Computed values

Crystal  Space group  Case  Theory  Result
Y4PdCd  F-43m  (311) facet  r2SCAN meta-GGA  specific surface energy 1.2 J/m^2
Sc3IrZn2  P-3m1  -  r2SCAN meta-GGA  cell volume per atom 18 Å³ per atom
Ag2In2SeS3  C2  -  r2SCAN+rVV10  formation enthalpy -0.5 eV/atom
NbNiSi  Pnma  -  r2SCAN meta-GGA  bulk modulus 222 GPa
natisite-type lithium titanium silicate  -  -  phonons at Γ and the response to a field (r2SCAN+U)  effective energy of the polar optical phonons 38 meV
Y6WO12  R-3  -  HSE06 hybrid DFT  calculated VBM–CBM gap 4.5 eV
TmBiO3  R3c  -  r2SCAN meta-GGA  shear modulus μ 31 GPa; Young's modulus of elasticity 80 GPa
zirconium silicate  I41/amd  -  DD-RSH-CAM with spin-orbit coupling  calculated E_g^dir − E_g (DD-RSH-CAM) 0.32 eV
SnSe5  C2/m  (100) facet  r2SCAN meta-GGA  specific surface energy 0.0 J/m^2
Sc2PtGe  Fm-3m  -  r2SCAN meta-GGA  bulk modulus 117 GPa
Zn3InAlO6  R3m  -  r2SCAN meta-GGA  shear modulus μ 57 GPa; Young's modulus of elasticity 153 GPa
ErBiO3  R3c  -  Boltzmann equation in r2SCAN  Wigner coherence term as a fraction of the total lattice thermal conductivity at 300 K (r2SCAN, Boltzmann transport) 10.34 %; κ_ph anisotropy (most conductive over least conductive direction) at T = 300 K in r2SCAN 1.02; lattice thermal conductivity along the least conductive direction at 300 K (r2SCAN) 3.44 W/m·K; mode-averaged phonon linewidth normalized by frequency at 300 K with the r2SCAN meta-GGA 4.1 %; directionally averaged lattice thermal conductivity κ_L at 300 K from the r2SCAN phonon BTE 3.46 W/m·K